DFT results

6-atom Sb cluster on hydroxylated monoclinic HfO2(-111), with 2.3 terminal OH and 2.3 bridging OH per nm², unreacted with the surface
functional: HSE06+D3(BJ)//r2SCAN+rVV10
remark: the same calculation in r2SCAN+rVV10 missed its lab check
energy of the heaped or upright form less the flat-lying form: -1.44 eV

clean RuAl(110) surface with an adsorbed Co_6 cluster, unreacted with the surface
functional: RPBE
remark: the same calculation in r2SCAN+rVV10 missed its lab check
energy of the heaped or upright form less the flat-lying form: 0.55 eV

clean MgO(100) surface with an adsorbed Sb_4 cluster, unreacted with the surface
functional: rev-vdW-DF2
remark: the same calculation in r2SCAN+rVV10 missed its lab check
energy of the heaped or upright form less the flat-lying form: -1.37 eV

clean AlN(10-10) surface with an adsorbed Re_2 cluster, unreacted with the surface
functional: rev-vdW-DF2
remark: the same calculation in r2SCAN+rVV10 missed its lab check
energy of the heaped or upright form less the flat-lying form: 1.35 eV

clean TiC(100) surface with an adsorbed Sb_5 cluster, unreacted with the surface
functional: DFT-PBEsol
remark: the same calculation in r2SCAN+rVV10 missed its lab check
energy of the heaped or upright form less the flat-lying form: 1.18 eV

clean InP(110) surface with an adsorbed Cu_6 cluster, unreacted with the surface
functional: r2SCAN+rVV10
remark: this method missed its lab check; may include a change of the surface itself; an atom lies within the surface; the two forms lie at unlike depths, so it's no preference of shape; rests on an intact structure that is metastable against reacting with the surface; the flat form isn't level
energy of the heaped or upright form less the flat-lying form: 0.25 eV

Re5 cluster on Ti(0001), unreacted with the surface
functional: RPBE
remark: the same calculation in r2SCAN+rVV10 missed its lab check; the slab's magnetism may be an artefact
energy of the heaped or upright form less the flat-lying form: 1.88 eV

clean RuO2(110) surface with an adsorbed Ag_3 cluster, unreacted with the surface
functional: RPBE
remark: the same calculation in r2SCAN+rVV10 missed its lab check; the slab's magnetism may be an artefact
energy of the heaped or upright form less the flat-lying form: -0.30 eV

Ag_4 cluster on β-Si3N4(10-10) with 4.5 NH2 and 4.5 NH groups per nm², unreacted with the surface
functional: r2SCAN+rVV10
remark: this method missed its lab check
energy of the heaped or upright form less the flat-lying form: 0.32 eV

cluster of 5 Nb atoms on graphene, unreacted with the surface
functional: r2SCAN+rVV10
remark: this method missed its lab check; the program warned about an electronic state
energy of the heaped or upright form less the flat-lying form: -1.53 eV

Pt_5 cluster on monolayer MoTe2, unreacted with the surface
functional: rev-vdW-DF2
remark: the same calculation in r2SCAN+rVV10 missed its lab check
energy of the heaped or upright form less the flat-lying form: -0.70 eV

Nb4 cluster on Mo(110), unreacted with the surface
functional: RPBE
remark: the same calculation in r2SCAN+rVV10 missed its lab check
energy of the heaped or upright form less the flat-lying form: 2.49 eV

a 4-atom Sb cluster on TiN(111), with a full layer of F in the places of the next N, unreacted with the surface
functional: DFT-PBEsol
remark: the same calculation in r2SCAN+rVV10 missed its lab check; the flat form may be barely stable, or a saddle; an idealized termination
energy of the heaped or upright form less the flat-lying form: -1.99 eV

Re5 cluster on Ta(110), unreacted with the surface
functional: DFT-PBEsol
remark: the same calculation in r2SCAN+rVV10 missed its lab check
energy of the heaped or upright form less the flat-lying form: 2.07 eV

Pd_4 on W(110)-(2×1)-O (0.5 ML, threefold hollow sites), unreacted with the surface
functional: r2SCAN+rVV10
remark: this method missed its lab check; a larger cell may hold a lower, longer shape; rests on an intact structure that is metastable against reacting with the surface
energy of the heaped or upright form less the flat-lying form: 1.63 eV

Mg cluster of 3 atoms on the hydroxylated α-Al2O3(0001) surface, with 15.3 bridging OH per nm², unreacted with the surface
functional: DFT-PBEsol
remark: the same calculation in r2SCAN+rVV10 missed its lab check; may include a change of the surface itself; the flat form isn't level
energy of the heaped or upright form less the flat-lying form: -0.64 eV

clean ZrN(100) surface with an adsorbed Re_3 cluster, unreacted with the surface
functional: RPBE
remark: the same calculation in r2SCAN+rVV10 missed its lab check; the program warned about an electronic state
energy of the heaped or upright form less the flat-lying form: 0.66 eV

2-atom Au nanocluster on a single-layer 1T-SnS2 nanosheet, unreacted with the surface
functional: HSE06+D3(BJ)//r2SCAN+rVV10
remark: the same calculation in r2SCAN+rVV10 missed its lab check
energy of the heaped or upright form less the flat-lying form: -0.10 eV

4-atom Zn cluster on the bare, p(2×2)-reconstructed Si(100) surface with buckled dimers, unreacted with the surface
functional: rev-vdW-DF2
remark: the same calculation in r2SCAN+rVV10 missed its lab check
energy of the heaped or upright form less the flat-lying form: 0.28 eV

clean GaAs(110) surface with an adsorbed Sn_4 cluster, unreacted with the surface
functional: r2SCAN+rVV10
remark: this method missed its lab check; the flat form isn't level
energy of the heaped or upright form less the flat-lying form: 0.10 eV

4-atom Sb nanocluster on a single-layer 1T-HfS2 nanosheet, unreacted with the surface
functional: rev-vdW-DF2
remark: the same calculation in r2SCAN+rVV10 missed its lab check; the flat form isn't level
energy of the heaped or upright form less the flat-lying form: -1.54 eV

clean GaN(10-10) surface with an adsorbed Re_6 cluster, unreacted with the surface
functional: rev-vdW-DF2
remark: the same calculation in r2SCAN+rVV10 missed its lab check; a larger cell may hold a lower, longer shape; rests on an intact structure that is metastable against reacting with the surface; the flat form isn't level
energy of the heaped or upright form less the flat-lying form: 0.37 eV

Nb_4 cluster on the clean wurtzite ZnO(10-10) surface, unreacted with the surface
functional: r2SCAN+rVV10
remark: this method missed its lab check; rests on an intact structure that is metastable against reacting with the surface; the flat form isn't level
energy of the heaped or upright form less the flat-lying form: 0.76 eV

clean NiAl(110) surface with an adsorbed Pd_4 cluster, unreacted with the surface
functional: RPBE
remark: the same calculation in r2SCAN+rVV10 missed its lab check; a larger cell may hold a lower, longer shape
energy of the heaped or upright form less the flat-lying form: 1.46 eV

Fe4 cluster on Ir(111), unreacted with the surface
functional: RPBE
remark: the same calculation in r2SCAN+rVV10 missed its lab check
energy of the heaped or upright form less the flat-lying form: 0.84 eV

a 4-atom Zn cluster on bare θ-TaN(0001), ending in Ta, unreacted with the surface
functional: RPBE
remark: the same calculation in r2SCAN+rVV10 missed its lab check; a larger cell may hold a lower, longer shape; the heaped form may be barely stable, or a saddle
energy of the heaped or upright form less the flat-lying form: 0.92 eV

Sb5 cluster on Al(111), unreacted with the surface
functional: r2SCAN+rVV10
remark: this method missed its lab check
energy of the heaped or upright form less the flat-lying form: 0.39 eV

Co_6 cluster on the clean α-MoO3(010) surface, unreacted with the surface
functional: r2SCAN+rVV10
remark: this method missed its lab check; an atom lies within the surface; may include a change of the surface itself; the flat form isn't level
energy of the heaped or upright form less the flat-lying form: 0.22 eV

a 5-atom Au cluster on monolayer 1T-PtSe2, unreacted with the surface
functional: rev-vdW-DF2
remark: the same calculation in r2SCAN+rVV10 missed its lab check; the flat form isn't level
energy of the heaped or upright form less the flat-lying form: -0.02 eV

a 5-atom Nb cluster on bare CoSi2(111), ending in a Si-Co-Si trilayer, unreacted with the surface
functional: r2SCAN+rVV10
remark: this method missed its lab check; a larger cell may hold a lower, longer shape; rests on an intact structure that is metastable against reacting with the surface; the flat form isn't level
energy of the heaped or upright form less the flat-lying form: 0.05 eV

4-atom Sn cluster on the bare, p(2×2)-reconstructed Ge(100) surface with buckled dimers, unreacted with the surface
functional: HSE06+D3(BJ)//r2SCAN+rVV10
remark: the same calculation in r2SCAN+rVV10 missed its lab check; the flat form isn't level
energy of the heaped or upright form less the flat-lying form: 1.23 eV

Al_3/SiO2(101) (α-cristobalite, 2.4 OSiMe3 nm⁻², 2.4 OH nm⁻²), unreacted with the surface
functional: r2SCAN+rVV10
remark: this method missed its lab check; may include a change of the surface itself; an atom lies within the surface; rests on an intact structure that is metastable against reacting with the surface; the flat form isn't level
energy of the heaped or upright form less the flat-lying form: -0.36 eV